Pt4GeSi3 (Pmc21), neutral Pt interstitial, 32-atom cell, from the pure elements
functional: SevenNet-0 (machine-learned potential)
formation energy: 0.65 eV

PdPtGe$_{2}$ (No. 31), (1 0 0) slab, t$_{film}$ = 7.3 Å
functional: DFT (PBE)
remark: doubtful: it includes the strain energy of another functional's geometry
surface energy: 1.12 J/m²

orthorhombic NiGe (No. 62), (1 0 0) slab, t$_{film}$ = 7.9 Å
functional: DFT (PBE)
remark: doubtful: it includes the strain energy of another functional's geometry
surface energy: 1.64 J/m²

Co$_{3}$Ni$_{5}$Ge$_{5}$Si$_{3}$ (No. 6)
functional: SevenNet-0 (machine-learned potential)
formation energy: -0.38 eV per atom

ordered Cs$_{0.5}$Rb$_{0.5}$O$_{3}$Cl (No. 160)
functional: HSE06@PBE
calculated widest gap near the Fermi level: 6.972 eV
calculated gap between filled and empty levels: 6.972 eV

In3AsP2 (P4mm)
functional: DFT (PBE)
formation energy: -0.02 eV per atom

TaIrSi (No. 62), (0 1 0) slab, t$_{film}$ = 3.8 Å
functional: DFT (PBEsol)
mean distance to the nearest neighbour: 2.506 Å
distance between the film's outermost nuclei: 2.674 Å
shortest distance between two atoms: 2.496 Å

MoC, thin film exposing the (11$\bar{2}$0) face, ≈7 Å thick, C → Ge substitution at the outermost C sites
functional: DFT-LDA
density of states within about 0.2 eV of the Fermi level: 0.608 states/eV per atom

ordered Sn$_{0.5}$Ge$_{0.5}$ (No. 44), (0 1 0) slab, H-terminated 21.5 Å slab
functional: DFT (PBEsol)
work function: 4.48 eV

ordered ScIn$_{0.5}$Al$_{0.5}$O$_{3}$ (No. 146)
functional: DFT (r2SCAN)
lattice constant a: 5.258 Å
lattice constant c: 13.87 Å

BaCeO$_{3}$ (No. 62), (0 0 1) slab, t$_{film}$ = 9.3 Å
functional: DFT (r2SCAN)
surface energy: 0.91 J/m²

Sn$_{2}$ZnO$_{3}$, neutral Sn on the Zn site (Sn$_{Zn}$) in a sheet, calculated in a cell of 36 atoms
functional: hybrid DFT (HSE06)
remark: doubtful
electron affinity: 2.44 eV

ordered Mg$_{0.25}$Cd$_{0.75}$Te (No. 160), (11$\bar{2}$0) slab, t$_{film}$ = 4.6 Å
functional: PET-OMat-S (machine-learned potential)
surface energy: 0.18 J/m²

PbSi$_{3}$C$_{3}$Sn (No. 6)
functional: DFT (PBE)
volume: 16.3 Å³ per atom

wurtzite GaN, neutral N self-interstitial (N$_{i}$), N-rich environment, 36 atoms per supercell
functional: DFT (PBEsol)
formation energy: 4.56 eV

ReSTe (No. 119), neutral vacancy on the S sublattice (V$_{S}$), calculated in a cell of 24 atoms
functional: DFT (PBEsol)
remark: doubtful
net spin moment of the cell: 0.233 μB
largest spin moment on one atom: 0.157 μB